First-principles data

| crystal | case | functional | remark | result |
|---|---|---|---|---|
| gas-phase reaction SnMe3(GeH3) → SnMe3 + GeH3 | - | ωB97M-V//PBE0-D3(BJ) | - | bond dissociation enthalpy at 298 K 265.8 kJ/mol; ΔG_rxn at 298 K and 1 bar 218 kJ/mol; ΔG_rxn at 500 K and 1 bar 184 kJ/mol; ΔG_rxn at 700 K and 1 bar 151 kJ/mol |
| gaseous SiMe3(OH) | name: hydroxytrimethylsilane | PBE0-D3(BJ)//ωB97X-D3(BJ) | not checked against measurements | vertical ionisation energy (VIE) 9.94 eV; adiabatic ionization energy (AIE) 9.20 eV |
| amorphous InGaZnO4 (cooled at 3 K/ps) | Ga atom (neighbours O at 1.88, 1.90, 1.92, 2.06 and 2.19 Å; nearest metal In at 2.95 Å; 3.43 Å from the defect) at an O vacancy (charge +2; the missing O was bonded to 2 In and 2 Ga; nearest metals Ga at 2.0 Å, Ga at 2.3 Å, In at 2.5 Å, In at 2.5 Å and Ga at 3.0 Å) | r²SCAN | such values missed their lab check; a learned potential made the glass; the sign means little, as η is near 1 | ⁷¹Ga quadrupole coupling constant (C_Q) 26.5 MHz; EFG asymmetry parameter η 0.91 |
| bare TiN(100) surface | reaction Hf(NMe2)4 → C8H23HfN4* + H* (by C-H scission, on the surface's metal atoms; Hf(NMe2)4 = tetrakis(dimethylamido)hafnium) at a full inhibitor layer of butanethiol (bound by BuSH → C4H9S* + ½ H2; 5.6 per nm²), A = 1.78 nm², P = 10 Pa | transition-state theory on r2SCAN+rVV10 | not checked against measurements; from a constrained structure, not a true saddle; the inhibitors move aside, over an unknown barrier; the reference layer relaxed to a lower form; with estimated vibrations | decadic logarithm of the reaction probability per incident molecule at 250 °C -58.7 |